DFT results

According to r²SCAN+rVV10, a (110)-oriented surface of La3GaO [Pm-3m] has a surface energy of 1.15 J/m². According to r2SCAN, a (11-20)-oriented surface of GaS [R3m] has a surface energy of 0.81 J/m². At the r2SCAN level, a (110)-oriented surface of FeB-type ZrGe shows a surface energy of 1.49 J/m². At the r2SCAN level, the (4-1-32) surface of KZn4Sb3O12 [R3] (remark: may be polar) shows a surface energy of 1.24 J/m². According to r2SCAN, a (110)-oriented surface of V3B2 [P4/mbm] has a surface energy of 4.08 J/m². At the r²SCAN+U+rVV10 level, a (201)-oriented surface of LuCuO3 [Pnma] shows a surface energy of 1.58 J/m². At the r2SCAN level, a (12-32)-oriented surface of BaLa2O2 [P-3m1] (remark: perhaps lowered by a distortion) shows a surface energy of 0.52 J/m². According to r²SCAN+rVV10, a (111)-oriented surface of AgPtAsS2 [Cmc2_1] has a surface energy of 0.88 J/m². According to r²SCAN+rVV10, a (10-4)-oriented surface of Mg2Zr5O12 [P-1] has a surface energy of 1.35 J/m². At the r²SCAN+rVV10 level, a (10-1)-oriented surface of BaTh2S5 [P2_1/c] shows a surface energy of 0.87 J/m². At the r2SCAN level, a (111)-oriented surface of CsCrN2 [Fd-3m] shows a surface energy of 0.55 J/m². According to r²SCAN+rVV10, a (130)-oriented surface of YAlC [Cmcm] has a surface energy of 1.53 J/m². At the r2SCAN level, a (101)-oriented surface of Cd2Ge2AsP3 [C2] shows a surface energy of 0.70 J/m². According to r2SCAN, the (210) surface of MgPt2 [Fd-3m] has a surface energy of 1.36 J/m². At the r2SCAN level, a (100)-oriented surface of ScNbO4 [Cmmm] shows a surface energy of 0.66 J/m². At the r2SCAN level, a (013)-oriented surface of V5AlC2 [Immm] shows a surface energy of 2.61 J/m².